Computed values

1. amorphous In-Ga oxide (In:Ga = 1:2), O atom (bonded to 1 In and 2 Ga; 2.56 Å from the defect) at an O vacancy holding one H (charge -1; as H on metal; the missing O was bonded to 1 In and 2 Ga; nearest metals Ga at 1.7 Å, Ga at 1.9 Å, In at 2.2 Å, In at 3.2 Å and Ga at 3.5 Å): LAK on r2SCAN geometries (remark: such values missed their lab check; a learned potential made the glass; the structure isn't a minimum in HSE06; metals trap two of the electrons, and in HSE06 such forms are almost never as stable as charge +1) ¹⁷O C_Q 4.92 MHz
2. a-Ga-Zn-O (cation ratio Ga:Zn = 2:1), O atom (bonded to 2 Ga and 1 Zn at 1.81 to 1.95 Å) (the lower in coupling of 2 such), quenched sample no. 7, free of defects: r²SCAN (remark: such values missed their lab check; a learned potential made the glass) ¹⁷O C_Q 4.73 MHz, EFG tensor asymmetry 0.65